First-principles data

trigonal Ti3AlN5 (space group P3m1)
functional: DFT-r2SCAN
enthalpy of formation: -1.6 eV/atom